Ta(NH3)Cl(ads) → TaCl(ads) + NH3(ads) on ε-TaN(10-11) (N termination) / harmonic transition-state theory on r2SCAN+rVV10//rev-vdW-DF2 (remark: the same calculation in rev-vdW-DF2 missed its lab check on barriers) / lg(k_fwd/s⁻¹) at 200 °C: 6.7 / lg(k_fwd/s⁻¹) at 300 °C: 7.7 / lg(k_fwd/s⁻¹) at 400 °C: 8.4 / log10 of the reverse rate constant in s⁻¹ at 300 °C, per site at unit coverages: 4.2
decomposition AlH3I* → AlH2I* + H* over Al-terminated γ-TiAl(110) / harmonic transition-state theory on r2SCAN+rVV10//rev-vdW-DF2 (remark: the same calculation in rev-vdW-DF2 missed its lab check on barriers; a bond is so stretched that an adsorbate may be little more than its pieces; the slab's lower magnetic state isn't used) / lg(k_fwd/s⁻¹) at 200 °C: 12.2 / lg(k_fwd/s⁻¹) at 300 °C: 12.4 / lg(k_fwd/s⁻¹) at 400 °C: 12.5 / log10 of the reverse rate constant in s⁻¹ at 300 °C, per site at unit coverages: 9.7
elementary step cyclo[C(CH)CHCHCHCH]* + O* -> cyclo[C(C)CHCHCHCH]* + OH* on the Ir(211) surface / harmonic transition-state theory on rev-vdW-DF2 (remark: this method missed its lab check on barriers) / log10 of the forward rate constant in s⁻¹ at 200 °C, per site at unit coverages: 0.0 / log10 of the forward rate constant in s⁻¹ at 300 °C, per site at unit coverages: 2.3 / log10 of the forward rate constant in s⁻¹ at 400 °C, per site at unit coverages: 4.0 / log10 of the reverse rate constant in s⁻¹ at 300 °C, per site at unit coverages: 0.0
the reaction RuH2(PF3)2* → RuH2(PF3)* + PF3* on Ru(0001) / harmonic transition-state theory on optB88-vdW//rev-vdW-DF2 (remark: the same calculation in rev-vdW-DF2 missed its lab check on barriers; a ligand is bound by another atom than usual; an earlier saddle may be higher) / lg(k_fwd/s⁻¹) at 200 °C: 8.3 / lg(k_fwd/s⁻¹) at 300 °C: 9.1 / lg(k_fwd/s⁻¹) at 400 °C: 9.7
dissociation of adsorbed CH2OH into HCHO* and H* on Si-terminated NbSi2(10-12) / harmonic transition-state theory on r2SCAN+rVV10//rev-vdW-DF2 (remark: the same calculation in rev-vdW-DF2 missed its lab check on barriers) / lg(k_fwd/s⁻¹) at 200 °C: 5.1 / lg(k_fwd/s⁻¹) at 300 °C: 6.5 / lg(k_fwd/s⁻¹) at 400 °C: 7.4
SiH2F_ad → SiHF_ad + H_ad on δ-Ni2Si (100) (Ni-terminated, axes b < a < c) / harmonic transition-state theory on r2SCAN+rVV10//rev-vdW-DF2 (remark: the same calculation in rev-vdW-DF2 missed its lab check on barriers) / lg(k_fwd/s⁻¹) at 200 °C: 9.6 / lg(k_fwd/s⁻¹) at 300 °C: 10.4 / lg(k_fwd/s⁻¹) at 400 °C: 11.0 / log10 of the reverse rate constant in s⁻¹ at 300 °C, per site at unit coverages: 13.1
reaction cyclo[C(CHCH2)CHCHCHCH]* → cyclo[C(CHCH)CHCHCHCH]* + H* on Al-terminated RuAl(100) / harmonic transition-state theory on optB88-vdW//rev-vdW-DF2 (remark: the same calculation in rev-vdW-DF2 missed its lab check on barriers) / lg(k_fwd/s⁻¹) at 200 °C: -0.3 / lg(k_fwd/s⁻¹) at 300 °C: 2.1 / lg(k_fwd/s⁻¹) at 400 °C: 3.8 / log10 of the reverse rate constant in s⁻¹ at 300 °C, per site at unit coverages: 6.1
decomposition of surface-bound Mo(CH3C(O)CC(CH3)O) to adsorbed Mo and adsorbed CH3C(O)CC(CH3)O on molybdenum (110) / harmonic transition-state theory on optB88-vdW//rev-vdW-DF2 (remark: the same calculation in rev-vdW-DF2 missed its lab check on barriers) / lg(k_fwd/s⁻¹) at 200 °C: 7.1 / lg(k_fwd/s⁻¹) at 300 °C: 8.1 / lg(k_fwd/s⁻¹) at 400 °C: 8.7 / log10 of the reverse rate constant in s⁻¹ at 300 °C, per site at unit coverages: 4.9
loss of one H atom from adsorbed CHNH to the Rh(111) surface, leaving CNH* and H* / harmonic transition-state theory on RPBE//rev-vdW-DF2 / lg(k_fwd/s⁻¹) at 200 °C: 7.1 / lg(k_fwd/s⁻¹) at 300 °C: 8.2 / lg(k_fwd/s⁻¹) at 400 °C: 9.0 / log10 of the reverse rate constant in s⁻¹ at 300 °C, per site at unit coverages: 4.2
loss of one H atom from adsorbed NHN to the Cu(111) surface, leaving N2* and H* / harmonic transition-state theory on RPBE//rev-vdW-DF2 (remark: the saddle is mainly another motion than the bond's breaking) / lg(k_fwd/s⁻¹) at 200 °C: 10.3 / lg(k_fwd/s⁻¹) at 300 °C: 10.9 / lg(k_fwd/s⁻¹) at 400 °C: 11.4 / log10 of the reverse rate constant in s⁻¹ at 300 °C, per site at unit coverages: -8.8
reaction SiFI3* → SiI3* + F* on Ru/Si-terminated CsCl-type RuSi(110) / harmonic transition-state theory on RPBE//rev-vdW-DF2 (remark: only an estimate, as no saddle converged; further bonds break past the saddle; the reactant is unbound in this method, so this means little) / lg(k_fwd/s⁻¹) at 200 °C: 3.7 / lg(k_fwd/s⁻¹) at 300 °C: 5.4 / lg(k_fwd/s⁻¹) at 400 °C: 6.6
SiI* + H* → HI* + Si* step on the Si-terminated (10-12) facet of TaSi2 / harmonic transition-state theory on optB88-vdW//rev-vdW-DF2 (remark: the same calculation in rev-vdW-DF2 missed its lab check on barriers; the saddle is mainly another motion than the bond's breaking) / log10 of the forward rate constant in s⁻¹ at 200 °C, per site at unit coverages: -4.4 / log10 of the forward rate constant in s⁻¹ at 300 °C, per site at unit coverages: -1.1 / log10 of the forward rate constant in s⁻¹ at 400 °C, per site at unit coverages: 1.3 / log10 of the reverse rate constant in s⁻¹ at 300 °C, per site at unit coverages: 8.9
scission of surface-bound CH3C(C)O into surface-bound CH3CO and a carbon adatom on Co(0001) / harmonic transition-state theory on rev-vdW-DF2 (remark: this method missed its lab check on barriers) / lg(k_fwd/s⁻¹) at 200 °C: 4.6 / lg(k_fwd/s⁻¹) at 300 °C: 6.0 / lg(k_fwd/s⁻¹) at 400 °C: 7.0 / log10 of the reverse rate constant in s⁻¹ at 300 °C, per site at unit coverages: 8.7
the reaction CH3C(O)CHC(CH)O* → CH3C(O)CHC(C)O* + H* on Si-terminated CoSi2(111) / harmonic transition-state theory on rev-vdW-DF2 (remark: this method missed its lab check on barriers; the surface itself rearranges) / lg(k_fwd/s⁻¹) at 200 °C: 4.4 / lg(k_fwd/s⁻¹) at 300 °C: 5.9 / lg(k_fwd/s⁻¹) at 400 °C: 7.1 / log10 of the reverse rate constant in s⁻¹ at 300 °C, per site at unit coverages: 6.7
SiH2N(CH3)2* dissociation to N(CH3)2* + SiH2* on Si-terminated MoSi2(112) (tetragonal phase) / harmonic transition-state theory on rev-vdW-DF2 (remark: this method missed its lab check on barriers) / lg(k_fwd/s⁻¹) at 200 °C: 8.5 / lg(k_fwd/s⁻¹) at 300 °C: 9.3 / lg(k_fwd/s⁻¹) at 400 °C: 9.9 / log10 of the reverse rate constant in s⁻¹ at 300 °C, per site at unit coverages: 8.4
elementary step Al(CH3)F* → AlF* + CH3* on IrAl(110) with mixed Al/Ir termination / harmonic transition-state theory on optB88-vdW//rev-vdW-DF2 (remark: the same calculation in rev-vdW-DF2 missed its lab check on barriers) / lg(k_fwd/s⁻¹) at 200 °C: 3.3 / lg(k_fwd/s⁻¹) at 300 °C: 5.0 / lg(k_fwd/s⁻¹) at 400 °C: 6.2 / log10 of the reverse rate constant in s⁻¹ at 300 °C, per site at unit coverages: 5.9
HCl* + * → Cl* + H* on Si-terminated NiSi2(111), with * a surface site / harmonic transition-state theory on RPBE//rev-vdW-DF2 / lg(k_fwd/s⁻¹) at 200 °C: 8.1 / lg(k_fwd/s⁻¹) at 300 °C: 8.7 / lg(k_fwd/s⁻¹) at 400 °C: 9.1 / log10 of the reverse rate constant in s⁻¹ at 300 °C, per site at unit coverages: -0.6 / log10 of the probability of reaction per surface impingement from the gas at 300 °C: -5.4
the reaction Ti(NH2)F4* → Ti(NH)F4* + H* on N/Ti-terminated TiN(100) / harmonic transition-state theory on r2SCAN+rVV10//rev-vdW-DF2 (remark: the same calculation in rev-vdW-DF2 missed its lab check on barriers) / lg(k_fwd/s⁻¹) at 200 °C: 0.2 / lg(k_fwd/s⁻¹) at 300 °C: 2.4 / lg(k_fwd/s⁻¹) at 400 °C: 3.9 / log10 of the reverse rate constant in s⁻¹ at 300 °C, per site at unit coverages: 6.7
the reaction Mo(NH)(PF3)2* → MoN(PF3)2* + H* on Mo/N-terminated β-Mo2N(001) / harmonic transition-state theory on optB88-vdW//rev-vdW-DF2 (remark: the same calculation in rev-vdW-DF2 missed its lab check on barriers) / lg(k_fwd/s⁻¹) at 200 °C: 2.9 / lg(k_fwd/s⁻¹) at 300 °C: 4.9 / lg(k_fwd/s⁻¹) at 400 °C: 6.3 / log10 of the reverse rate constant in s⁻¹ at 300 °C, per site at unit coverages: 4.8
scission of CH3CHCH* into CH3CCH* and H* on Si-terminated MnP-type RhSi(011) (cell axes ordered b < a < c) / harmonic transition-state theory on rev-vdW-DF2 (remark: this method missed its lab check on barriers) / lg(k_fwd/s⁻¹) at 200 °C: 3.0 / lg(k_fwd/s⁻¹) at 300 °C: 4.6 / lg(k_fwd/s⁻¹) at 400 °C: 5.7 / log10 of the reverse rate constant in s⁻¹ at 300 °C, per site at unit coverages: 5.8
surface reaction SiF2N(CH3)2_ads → N(CH3)2_ads + SiF2_ads on C54 TiSi2(111), Si termination / harmonic transition-state theory on r2SCAN+rVV10//rev-vdW-DF2 (remark: the same calculation in rev-vdW-DF2 missed its lab check on barriers) / lg(k_fwd/s⁻¹) at 200 °C: 4.8 / lg(k_fwd/s⁻¹) at 300 °C: 6.5 / lg(k_fwd/s⁻¹) at 400 °C: 7.6 / log10 of the reverse rate constant in s⁻¹ at 300 °C, per site at unit coverages: 10.7
the reaction Al(Me-amd)(CH3)2* → Al(Me-amd)(CH3)* + CH3* on Al/Sc-terminated Al3Sc(111), Me-amd: N,N'-dimethylacetamidinate / harmonic transition-state theory on optB88-vdW//rev-vdW-DF2 (remark: the same calculation in rev-vdW-DF2 missed its lab check on barriers) / lg(k_fwd/s⁻¹) at 200 °C: 7.8 / lg(k_fwd/s⁻¹) at 300 °C: 8.9 / lg(k_fwd/s⁻¹) at 400 °C: 9.6 / log10 of the reverse rate constant in s⁻¹ at 300 °C, per site at unit coverages: 5.8 / log10 of the probability of reaction per surface impingement from the gas at 300 °C: -0.5
loss of one H atom from adsorbed CH3NH to the W(110) surface, leaving CH3N* and H* / harmonic transition-state theory on RPBE//rev-vdW-DF2 / lg(k_fwd/s⁻¹) at 200 °C: 10.1 / lg(k_fwd/s⁻¹) at 300 °C: 10.7 / lg(k_fwd/s⁻¹) at 400 °C: 11.1 / log10 of the reverse rate constant in s⁻¹ at 300 °C, per site at unit coverages: 0.2
surface decomposition of SiI2* to SiI* + I* on the Si termination of tetragonal-phase WSi2(112) / harmonic transition-state theory on r2SCAN+rVV10//rev-vdW-DF2 (remark: the same calculation in rev-vdW-DF2 missed its lab check on barriers; a pose with a barely broken bond is lower; the saddle is mainly another motion than the bond's breaking) / lg(k_fwd/s⁻¹) at 200 °C: 11.2 / lg(k_fwd/s⁻¹) at 300 °C: 11.4 / lg(k_fwd/s⁻¹) at 400 °C: 11.5
the reaction AlBrI2* → AlI2* + Br* on Al-terminated Al3Ta(110) / harmonic transition-state theory on optB88-vdW//rev-vdW-DF2 (remark: the same calculation in rev-vdW-DF2 missed its lab check on barriers) / lg(k_fwd/s⁻¹) at 200 °C: 8.8 / lg(k_fwd/s⁻¹) at 300 °C: 9.4 / lg(k_fwd/s⁻¹) at 400 °C: 9.9 / log10 of the reverse rate constant in s⁻¹ at 300 °C, per site at unit coverages: 11.8 / log10 of the probability of reaction per surface impingement from the gas at 300 °C: 0.0
Ti(CH3C(CH2)CH3)F3* → TiF3* + CH3C(CH2)CH3* on the Al-terminated Al3Ti(110) surface / harmonic transition-state theory on rev-vdW-DF2 (remark: this method missed its lab check on barriers; no saddle was found on the path) / lg(k_fwd/s⁻¹) at 200 °C: 8.4 / lg(k_fwd/s⁻¹) at 300 °C: 9.9 / lg(k_fwd/s⁻¹) at 400 °C: 10.9 / log10 of the reverse rate constant in s⁻¹ at 300 °C, per site at unit coverages: 11.7
reaction iPr-amd* → CH3CH(CH3)NC(CH3)NC(CH3)CH3* + H* on Al/Ni-terminated NiAl(110), iPr-amd: N,N'-diisopropylacetamidinate / harmonic transition-state theory on optB88-vdW//rev-vdW-DF2 (remark: the same calculation in rev-vdW-DF2 missed its lab check on barriers) / lg(k_fwd/s⁻¹) at 200 °C: -0.3 / lg(k_fwd/s⁻¹) at 300 °C: 1.9 / lg(k_fwd/s⁻¹) at 400 °C: 3.4 / log10 of the reverse rate constant in s⁻¹ at 300 °C, per site at unit coverages: 6.9